Co6NiPt in Fm-3m, no. 225, double counting: fixed, bands: pbesol, kelvin: 600
functional: PBEsol+DMFT at 600 K with a fixed double counting
percentage of magnetic-ion-derived states at the poorer edge of the DMFT gap Eg, reported as 0 if Eg is zero or set by a wide band: 0.00 %

L12 Co3Pd
functional: r2SCAN
formation energy: 0.05 eV atom⁻¹

Ti6CN3 in P2_1/m, no. 11
functional: r2SCAN
G: 121 GPa
Young's modulus: 306 GPa

BeCN2 in P6_3cm, no. 185
functional: AFQMC on cohesion (with the RPA's size correction)
AFQMC cohesive energy: 5.76 eV atom⁻¹
correlation fraction of the cohesive energy (E_coh^corr/E_coh): 36 %

Hf5C2 in Cm, no. 8
functional: r2SCAN
electronic DOS g(EF): 0.39 per eV per atom

BaY2Te4 in Cm, no. 8
functional: r2SCAN+rVV10
G: 17 GPa
Young's modulus: 44 GPa

Pd3AgGe in P-1, no. 2
functional: r2SCAN
V/N: 15.7 Å3/atom

Li2CaB6Te2 in Cm, no. 8
functional: r2SCAN+rVV10
V/N: 16.2 Å3/atom

Hf5BAs3 in P6_3/mcm, no. 193
functional: r2SCAN
crystal density: 12.33 g/cm^3
formation energy ΔEcp relative to the most competing phases: 80 meV atom⁻¹
cohesive energy (E_coh): 6.13 eV atom⁻¹
electronic DOS g(EF): 0.29 per eV per atom

Nb2Cr3C4 in R-3m, no. 166, double counting: fixed, bands: pbesol, kelvin: 600
functional: PBEsol+DMFT at 600 K with a fixed double counting
percentage of magnetic-ion-derived states at the poorer edge of the DMFT gap Eg, reported as 0 if Eg is zero or set by a wide band: 0.00 %

BiTi2O5 in C2/m
functional: r2SCAN+U+rVV10
net spin moment: 0.00 μB/atom

CoPdCu6 in Fm-3m, no. 225
functional: r2SCAN
net spin moment: 0.00 μB/atom